Formula & Case & Functional & Remark & Number of free electrons per dopant atom \\
\hline
substitutionally S-doped InAlP$_2$ (P-4m2, 3.12% of P sites, 6.8×10²⁰ cm⁻³) & periodically doped ordered alloy, neutral impurities, r2SCAN cell parameters from before doping, excluding SOC & TASK on r2SCAN geometries & not checked against measurements & 1 \\
ZnO (P63mc) at a doping level of 2.6×10²¹ cm⁻³ (6.25% substitution of Zn by As) & periodic neutral dopants, r2SCAN lattice of the undoped material, dopant site symmetry m, SOC not included & DFT (r2SCAN) & not checked against measurements; one dopant per cell can't show mixed charge states & 1 \\